Computed values

AM05 run on Pd2Sc3Sn4 [#174] finished: energy of formation = -0.68 eV/atom
r2SCAN run on AsCuIn2Se2 [#119] finished: energy of formation = -0.49 eV/atom